First-principles data

BaAg2Nb2O7 (Imm2) was studied in r²SCAN, where its mean Bader charge (Ag) equals 0.64 e, its mean Bader charge (Ba) equals 1.58 e, its mean Bader charge (Nb) equals 2.85 e and its mean Bader charge (O) equals -1.22 e.
PdCuSbSe3 (P212121) was studied in r²SCAN, where its mean Bader charge (Cu) equals 0.44 e, its mean Bader charge (Pd) equals 0.15 e, its mean Bader charge (Sb) equals 0.92 e and its mean Bader charge (Se) equals -0.50 e.
Within r²SCAN, TiCuAuAl (F-43m) is found to have a mean Bader charge (Ti) of 1.45 e, a mean Bader charge (Cu) of -0.76 e, a mean Bader charge (Au) of -2.20 e and a mean Bader charge (Al) of 1.51 e.
Within r²SCAN+rVV10, MgBaSiSe4 (P21/m) is found to have a mean Bader charge (Ba) of 1.50 e, a mean Bader charge (Mg) of 1.67 e, a mean Bader charge (Si) of 2.25 e and a mean Bader charge (Se) of -1.36 e.
Within r²SCAN, Sn2Ta5Si (I4/mcm) is found to have a mean Bader charge (Ta) of 0.62 e, a mean Bader charge (Sn) of -0.95 e and a mean Bader charge (Si) of -1.19 e.
Al2Zr3N (P4132) was studied in r²SCAN, where its mean Bader charge (Zr) equals 1.16 e, its mean Bader charge (Al) equals -0.79 e and its mean Bader charge (N) equals -1.90 e.
HgSiTe3 (C2/m) was studied in r²SCAN+rVV10, where its mean Bader charge (Hg) equals 0.19 e, its mean Bader charge (Si) equals 0.88 e and its mean Bader charge (Te) equals -0.36 e.
InAuPtMg (P4mm) was studied in r²SCAN, where its mean Bader charge (Mg) equals 1.64 e, its mean Bader charge (Pt) equals -1.33 e, its mean Bader charge (Au) equals -1.08 e and its mean Bader charge (In) equals 0.77 e.
Within r²SCAN, RhMgAc2O6 (P21/c) is found to have a mean Bader charge (Mg) of 1.76 e, a mean Bader charge (Rh) of 1.58 e, a mean Bader charge (Ac) of 2.28 e and a mean Bader charge (O) of -1.32 e.
Within r²SCAN, GaZn2MgSr (I4mm) is found to have a mean Bader charge (Sr) of 1.33 e, a mean Bader charge (Mg) of 1.20 e, a mean Bader charge (Zn) of -0.79 e and a mean Bader charge (Ga) of -0.96 e.
NpI2Cl5 (P-1) was studied in r²SCAN+rVV10, where its mean Bader charge (Np) equals 2.31 e, its mean Bader charge (I) equals 0.31 e and its mean Bader charge (Cl) equals -0.59 e.
VNi4Ru (Cmcm) was studied in r²SCAN, where its mean Bader charge (V) equals 1.19 e, its mean Bader charge (Ni) equals -0.22 e and its mean Bader charge (Ru) equals -0.31 e.